At the PBEsol on HSE06 geometries level, Hf on Al's site next to Zr on Al's site in wurtzite AlN in P63mc (charge +1, spin 1/2, about C1 symmetry, nucleus: Al with 4 N at 1.87 to 1.91 Å, 3.09 Å from the atom with the most spin) (remark: the isotropic part lacks core polarization) shows a ²⁷Al Fermi contact coupling A_iso of 2.39 MHz and a b(²⁷Al) = (A∥ − A_iso)/2 of 3.43 MHz.

According to r2SCAN on HSE06 geometries, a Mg substitutional on Al neighboring a Mg substitutional on Al in alpha-aluminum(III) oxide in R-3c, #167 (charge +1, spin 3/2, about C1 symmetry, nucleus: Al with 6 O at 1.83 to 2.01 Å, 1.83 Å from the atom with the most spin, mean of 2 alike) (remark: the ground state is unsure; the isotropic part lacks core polarization) has a ²⁷Al Fermi contact coupling A_iso of -7.41 MHz and a b(²⁷Al) = (A∥ − A_iso)/2 of 0.26 MHz.